## Ti₂Fe₃Al intermetallic (P4/mmm, no. 123)
DFT-r2SCAN results
resistivity times mean free path along worst axis: 12.5 ×10⁻¹⁶ Ω m²

## yttrium silicide Y₅Si₄ (P2₁/c, no. 14)
DFT-r2SCAN results
resistivity times mean free path along worst axis: 51.1 ×10⁻¹⁶ Ω m²
spin polarisation of current: 48 %

## TiNb₂Pt intermetallic (Ama2, no. 40)
DFT-r2SCAN results
resistivity times mean free path along worst axis: 19.3 ×10⁻¹⁶ Ω m²

## Sc₆Ru₅Rh intermetallic (Immm, no. 71)
DFT-r2SCAN results
resistivity times mean free path along worst axis: 10.0 ×10⁻¹⁶ Ω m²